First-principles data

We ran harmonic transition-state theory on RPBE//rev-vdW-DF2 on the reaction NH3* → NH2* + H* on Ru(0001) precovered with 1.3 (Cp) per nm² (1.59 nm² cell) (remark: any barrier to entering the layer is left out) and found that its log10 of the reactive uptake coefficient at 300 °C, excluding site blocking by the layer is -8.8.